First-principles data

Q: What does r2SCAN give for orthorhombic La3LuSe6 in Pnnm, no. 58?
A: The electronic permittivity is 7.84.

Task: estimate the r2SCAN result for cotunnite-type SnCl2 in Pnma.
Answer: electronic permittivity 4.73

Q: What does r2SCAN give for tetragonal Cd2GeSe4 in I-4, no. 82?
A: The electronic permittivity is 7.09.

Task: estimate the r2SCAN result for cubic LiZnSb.
Answer: electronic permittivity 12.46, lowest optical vibration at Γ 151 cm⁻¹ and highest vibration at Γ, with the longitudinal shift 314 cm⁻¹

Task: estimate the r2SCAN result for tetragonal Rb2HgF4 in I4/mmm, no. 139.
Answer: electronic permittivity 2.37, lowest optical vibration -15 cm⁻¹ and highest vibration at Γ, with the longitudinal shift 424 cm⁻¹

Q: What does r2SCAN give for sulvanite Cu3VS4?
A: The electronic permittivity is 7.00.

Q: What does r2SCAN give for YGaO3 in P63/mmc?
A: The electronic permittivity is 3.90, the lowest optical vibration at Γ is 105 cm⁻¹, the highest vibration at Γ, with the longitudinal shift is 732 cm⁻¹ and the mean frequency of the polar vibrations is 156 cm⁻¹.

Q: What does r2SCAN give for anti-Ruddlesden-Popper Sr4Sb2O?
A: The electronic permittivity is 7.16, the lowest optical vibration at Γ is -32 cm⁻¹ and the highest vibration at Γ, with the longitudinal shift is 338 cm⁻¹.

Experimentally, AgBr (Fm-3m) has an electronic permittivity of 4.6.
Q: What does r2SCAN give for bromargyrite (AgBr)?
A: The electronic permittivity is 5.22, the lowest optical vibration is 82 cm⁻¹, the highest vibration at Γ, with the longitudinal shift is 127 cm⁻¹ and the frequency of Ag in step with its own copies is 65 cm⁻¹.

Q: What does r2SCAN give for Tl2SiF6 in Fm-3m?
A: The electronic permittivity is 2.54, the lowest optical vibration at Γ is 46 cm⁻¹ and the highest vibration at Γ, with the longitudinal shift is 765 cm⁻¹.

Task: estimate the HSE06 result for monoclinic Rb2Ti6O13 in C2/m, no. 12.
Answer: electronic permittivity 4.38, lowest optical vibration at Γ 70 cm⁻¹ and highest vibration at Γ, with the longitudinal shift 961 cm⁻¹

Task: estimate the r2SCAN result for Rb3TbF6 in I4/m.
Answer: electronic permittivity 2.01, lowest optical vibration at Γ -59 cm⁻¹ and highest vibration at Γ, with the longitudinal shift 481 cm⁻¹

Q: What does r2SCAN give for orthorhombic CaLu2O4 in Pnma, no. 62?
A: The electronic permittivity is 4.00, the lowest optical vibration at Γ is 37 cm⁻¹ and the highest vibration at Γ, with the longitudinal shift is 667 cm⁻¹.

Task: estimate the r2SCAN result for rhombohedral BaRe2O8 in R-3, no. 148.
Answer: electronic permittivity 2.28, lowest optical vibration at Γ 17 cm⁻¹ and highest vibration at Γ, with the longitudinal shift 1023 cm⁻¹

Task: estimate the r2SCAN result for orthorhombic AuGaCl4 in Cmcm, no. 63.
Answer: electronic permittivity 3.37

Q: What does r2SCAN give for monoclinic ZrTi2S6 in P21/m, no. 11?
A: The electronic permittivity is 12.18.

Task: estimate the r2SCAN result for monoclinic BaTi2O5 in C2, no. 5.
Answer: electronic permittivity 4.89, lowest optical vibration at Γ 73 cm⁻¹, highest vibration at Γ, with the longitudinal shift 888 cm⁻¹ and mean frequency of the polar vibrations 134 cm⁻¹

Task: estimate the r2SCAN result for triclinic RhGeSi2As3 in P1, no. 1.
Answer: electronic permittivity 18.02

Task: estimate the HSE06 result for orthorhombic CsAuO2 in Cmcm, no. 63.
Answer: electronic permittivity 3.17, lowest optical vibration at Γ 41 cm⁻¹ and highest vibration at Γ, with the longitudinal shift 681 cm⁻¹

Q: What does r2SCAN give for RbTaO3 in R3m?
A: The electronic permittivity is 4.79, the lowest optical vibration at Γ is 135 cm⁻¹, the highest vibration at Γ, with the longitudinal shift is 744 cm⁻¹ and the mean frequency of the polar vibrations is 169 cm⁻¹.

Q: What does r2SCAN give for orthorhombic CaZrO3?
A: The electronic permittivity is 4.27, the lowest optical vibration at Γ is 92 cm⁻¹, the highest vibration at Γ, with the longitudinal shift is 770 cm⁻¹ and the mean frequency of the polar vibrations is 138 cm⁻¹.

Task: estimate the r2SCAN result for BaBe2(PO4)2 in C2/c.
Answer: electronic permittivity 2.63, lowest optical vibration at Γ 72 cm⁻¹ and highest vibration at Γ, with the longitudinal shift 1231 cm⁻¹

Task: estimate the r2SCAN result for BaSiO3 in P212121.
Answer: electronic permittivity 2.84, lowest optical vibration at Γ 40 cm⁻¹ and highest vibration at Γ, with the longitudinal shift 1080 cm⁻¹

In the lab, MgF2 (P42/mnm) shows an electronic permittivity of 1.91 (rutile).
Task: estimate the r2SCAN result for tetragonal MgF2.
Answer: electronic permittivity 1.95

Q: What does r2SCAN give for tetragonal GeSi2O6 in P42/mnm, no. 136?
A: The electronic permittivity is 3.49, the lowest optical vibration at Γ is 197 cm⁻¹, the highest vibration at Γ, with the longitudinal shift is 975 cm⁻¹ and the mean frequency of the polar vibrations is 437 cm⁻¹.

Task: estimate the r2SCAN result for tetragonal La2MoO6 in I41/acd, no. 142.
Answer: electronic permittivity 4.21, lowest optical vibration at Γ 51 cm⁻¹ and highest vibration at Γ, with the longitudinal shift 916 cm⁻¹

Task: estimate the r2SCAN result for cubic Cs2AgGaF6 in Fm-3m, no. 225.
Answer: electronic permittivity 2.52, lowest optical vibration at Γ 77 cm⁻¹ and highest vibration at Γ, with the longitudinal shift 513 cm⁻¹

Task: estimate the r2SCAN result for hexagonal BaThF6 in P-6m2, no. 187.
Answer: electronic permittivity 2.62, lowest optical vibration at Γ 46 cm⁻¹ and highest vibration at Γ, with the longitudinal shift 510 cm⁻¹

Experimentally, GaAs (cubic, F-43m) has an electronic permittivity of 10.9.
Q: What does HSE06+D3 give for wurtzite GaAs?
A: The electronic permittivity is 10.13, the lowest optical vibration at Γ is 58 cm⁻¹ and the highest vibration at Γ, with the longitudinal shift is 303 cm⁻¹.

Task: estimate the r2SCAN result for orthorhombic Na2TeO4 in Pbam, no. 55.
Answer: electronic permittivity 3.04, lowest optical vibration at Γ 82 cm⁻¹, highest vibration at Γ, with the longitudinal shift 811 cm⁻¹, lowest polar vibration 89 cm⁻¹ and static birefringence 1.69

As measured, BaZrO3 (Pm-3m) has an electronic permittivity of 4.
Task: estimate the r2SCAN result for cubic BaZrO3.
Answer: electronic permittivity 4.48, lowest optical vibration 104 cm⁻¹, highest vibration at Γ, with the longitudinal shift 691 cm⁻¹, largest principal refractive index 2.12 and largest principal Born charge of Zr 6.01 e

Task: estimate the r2SCAN result for tetragonal SrBiO2Cl in P4/mmm, no. 123.
Answer: electronic permittivity 4.36